Calculated properties

Task: estimate the r2SCAN result for a neutral Mg-on-Y antisite in MgY2ScC [P4/mmm] (40-atom cell).
Answer: mean outward shift of the defect site's first shell of neighbours 0.049 Å and largest shift of a host atom 0.094 Å

Task: estimate the revTPSS result for the (11-20) surface of MgPbSnSe3 [P3m1] (6.2 Å film).
Answer: computed band gap 0.57 eV

Q: What does optB88-vdW give for Sr3Ti2AlO9 [P-3m1]?
A: The density of states within about 0.4 eV of the Fermi level is 0.385 states/eV per atom.

Task: estimate the r2SCAN+rVV10 result for a freestanding sheet of VMoNbS6.
Answer: ionization energy 6.04 eV

Task: estimate the vdW-DF3-opt2 result for LaZrGe [P4/nmm].
Answer: density of states within about 0.4 eV of the Fermi level 1.248 states/eV per atom

Task: estimate the BLYP result for the (11-20) surface of PtCu2Al2 [P3m1] (8.1 Å film) (remark: doubtful: it includes the strain energy of another functional's geometry).
Answer: surface energy 0.81 J/m2

Q: What does r2SCAN+SOC give for the (110) surface of VRu2Ga [Fm-3m] (6.3 Å film)?
A: The work function is 4.68 eV.

Task: estimate the HSE06+D3 result for a freestanding sheet of MgTe [R-3m] (1 layer).
Answer: cleavage energy 0.16 J/m2

Task: estimate the LDA result for the point defect C_i^0 in ZrBi [P2_13] (32-atom cell, Zr-rich) (remark: doubtful: it includes the strain energy of another functional's geometry).
Answer: formation energy 1.16 eV

Task: estimate the BEEF-vdW result for TaNbW2Co12 [P3m1].
Answer: density of states within about 0.4 eV of the Fermi level 0.925 states/eV per atom

Q: What does optB88-vdW give for the point defect Ag_Cu in Cu2HgGeSSe3 [Cm] (1 in 8)?
A: The computed gap between filled and empty levels is 0.000 eV.

Q: What does r2SCAN+rVV10 give for HfPd3Te7Se [P3m1]?
A: The density of states within about 0.4 eV of the Fermi level is 0.411 states/eV per atom.

Q: What does r2SCAN give for Mg2Cd3S4Te [I-4m2]?
A: The formation energy is -1.08 eV/atom.

Q: What does HSE06 give for the (110) surface of Ru2Pt2NiAl5 [P4/mmm] (8.6 Å film)?
A: The work function is 4.93 eV.

Task: estimate the HSE06 result for Y6CoBr10(001) surface [P-1] (8.4 Å film).
Answer: computed band gap 0.92 eV

Q: What does HISS give for CaP4(010) surface [P2_1/c] (12.9 Å film) (remark: doubtful: it includes the strain energy of another functional's geometry)?
A: The surface energy is 0.92 J/m2.

Q: What does r2SCAN give for Pb substituting for Sc in rock-salt ScN [Fm-3m] (1 in 16)?
A: The lattice constant a is 4.531 Å, the mean distance from the doped site to its 6 nearest neighbours is 2.326 Å and the change in volume per atom is 1.408 %.

Task: estimate the HSE06 result for SrMgAu2Ga2(10-10) surface [P-3m1] (11.6 Å film).
Answer: work function 4.31 eV

Q: What does PBEsol give for Ca3Mg4La [P4/mmm]?
A: The density of states within about 0.4 eV of the Fermi level is 0.943 states/eV per atom.

Task: estimate the vdW-DF3-opt1 result for NiAuSn4 [P4/mmm].
Answer: density of states within about 0.4 eV of the Fermi level 0.473 states/eV per atom

Task: estimate the r2SCAN+rVV10 result for the point defect O_i^0 in La3CrAlS7 [P6_3] (24-atom cell, from the pure elements) (remark: doubtful: the cells may differ in a second way, such as a distortion that only some of them made, so their differences needn't come from the stated change).
Answer: formation energy -0.98 eV

Task: estimate the PBEsol result for a (110)-oriented slab of MnAl4 (about 9 Å thick ({210} on the underlying cubic axes), with In for the outermost Al).
Answer: work function 4.39 eV

Task: estimate the MACE-MPA-0 (machine-learned potential) result for the point defect Y_In (site 1 of 2) in InSb-IV [Cmcm] (1 in 12).
Answer: substitution energy -1.73 eV

Q: What does PBEsol give for Nb6WPt(100) surface [I4/mmm] (4.6 Å film)?
A: The surface energy is 2.48 J/m2.